Computed values

triclinic TlMnGe2Cl8 (P-1) by r²SCAN+U+rVV10 => electron affinity of the monolayer 5.81 eV, layer thickness z_max − z_min from atomic coordinates 4.76 Å, center-to-center distance between adjacent layers in the bulk 6.85 Å, closest atomic contact between neighboring layers 3.06 Å